Calculated properties

Calculations on YLu2AlLa12O4 [#25] with DFT-HSE06 yield a density of states within about 0.4 eV of the Fermi energy of 0.733 states/eV per atom.
Calculations on a neutral V_Cd center (site 4 of 6) in MgCd3S3Te [#8] (32-atom supercell, referenced to the pure elements) with r2SCAN+D4 yield a formation energy of 2.61 eV.
With DFT-r2SCAN, we obtain for SrYCuS3 [P21/m] a minimum interatomic distance of 2.333 Å.
Calculations on a neutral V_Mn center (site 1 of 2) in ZnMn2SnO6 [#146] (supercell of 40 atoms) with BLYP yield a total spin magnetic moment of the cell of 25 μB and a largest local spin magnetic moment μ_spin of 3.951 μB.
Calculations on CuAgMnSiS4 [#82] with DFT-r2SCAN yield an electron effective mass m* of 7.02 m0.
With DFT-HSE06, we obtain for CrRh8 [#139] a computed energy gap of 0.00 eV.
Calculations on the (001) surface of lapieite (CuNiSbS3) (film thickness 12.1 Å) with PBEsol+U (remark: doubtful: it includes the strain energy of another functional's geometry) yield a surface formation energy of 0.31 J/m².
With DFT-HSE06, we obtain for the (100) surface of Ba2SbSnP [#11] (film thickness 14.7 Å) a computed minimum direct band gap of 0.793 eV.
With BLYP, we obtain for the (10-10) surface of Cr2Mn [#164] (film thickness 10.2 Å) a density of states within about 0.2 eV of the Fermi energy of 1.398 states/eV per atom.
Calculations on Ta3MoC2 [#156] with DFT-PBEsol yield a density of states within about 0.4 eV of the Fermi energy of 0.334 states/eV per atom.
With AM05, we obtain for Cs4Re6Se13 [#15] (remark: doubtful: it includes the strain energy of another functional's geometry) a ΔHf of -0.72 eV per atom.
With AM05, we obtain for Cu3Ag3Sn2Sb2 [#6] (remark: doubtful: it includes the strain energy of another functional's geometry) a mixing energy relative to Ag3SnSb and Cu3SnSb in the P21/m structure of 24.51 meV atom⁻¹.
Calculations on the (10-10) surface of TiNiSi [#189] (film thickness 20.9 Å) with HISS yield an E_vac − EF of 3.46 eV.
With DFT-PBEsol, we obtain for an Al_Sn center (6-fold site) in Ni3Sn2 [#12] (substituted fraction x = 1/12) a substitution energy of -0.45 eV.
Calculations on a Zn_Sn center (next to 2 Bi, 6 Sc and 4 Sn) in Sc2Sn3Bi [#141] (substituted fraction x = 1/12) with DFT-r2SCAN yield a substitution energy of 0.39 eV.
With HSE12, we obtain for a Ge_As center in Sc4AsS2 [#11] (substituted fraction x = 1/4) a density of states within about 0.4 eV of the Fermi energy of 0.380 states/eV per atom.
With DFT-r2SCAN, we obtain for Ca3Mg4 [#139] a V/N of 30.2 Å^3/atom.
Calculations on the (010) surface of BaAgF5 [#2] (film thickness 13.5 Å) with DFT-PBEsol yield an electron affinity χ of 6.95 eV.
With DFT-PBEsol, we obtain for the (110) surface of HgPb2Br4 [#12] (film thickness 12.7 Å) a surface formation energy of 0.16 J/m².
Calculations on a 2D slab of PbGe2Br6 [#12] (3 layers thick) with rVV10 yield a computed energy gap of 2.18 eV.
Calculations on the (010) surface of BaCuCrTe3 [#11] (film thickness 10.5 Å) with DFT-HSE06 yield a largest local spin magnetic moment μ_spin of 3.528 μB.
Calculations on ordered Mg0.5Zn0.5S [#26] with DFT-HSE06 yield a ΔHf of -1.24 eV per atom.
Calculations on the (11-20) surface of CoPt2Ni2 [#160] (film thickness 6.6 Å) with DFT-PBEsol yield a surface formation energy of 2.31 J/m².
Calculations on the (110) surface of Ag4Si [#114] (film thickness 7.7 Å) with DFT-HSE06 (remark: doubtful) yield a density of states within about 0.2 eV of the Fermi energy of 0.194 states/eV per atom.